thermal ALD of NiAl on Al/Ni-terminated NiAl(110) from Ni(EtCp)2, then Al(CH3)3, then H2, doses: 10 Pa for 2 s then 100 Pa for 10 s then 100 Pa for 10 s, with 5 s purges / a mean-field microkinetic model on RPBE//rev-vdW-DF2 (worse than guessing on published processes) (remark: this model missed its lab check; growth from the precursor alone may be false; the model has no sink for the precursor's carbon, so any that stays limits growth; no growth of NiAl, with solid C favoured; that may be false, as this functional puts deposition too far uphill) / net Al growth per cycle (200 °C): 0.00 atoms/nm² / net Ni growth per cycle (200 °C): 0.00 atoms/nm²